First-principles data

## monoclinic AlVTe2O8 (space group P2_1/c)
r2SCAN+rVV10 results
formation energy from the elements: -2.0 eV per atom